First-principles data

We ran HISS on the (110) face of Pd5Au4Bi (P4/mmm, no. 123) (slab thickness = 4.7 Å) and found that its electronic density of states near the Fermi level (within about 0.2 eV) is 0.306 states/eV per atom.